Calculated properties

Crystal & Space group & Theory & Calculated E$_{g}$ (direct) [eV] & Calculated fundamental gap including spin–orbit effects [eV] \\
\hline
monoclinic Na$_{2}$ZnSnO$_{4}$ & Pc & HSE06 & 3.47 & 3.47 \\
orthorhombic TeF$_{4}$ & P2$_{1}$2$_{1}$2$_{1}$ & HSE06 & 5.91 & 5.69 \\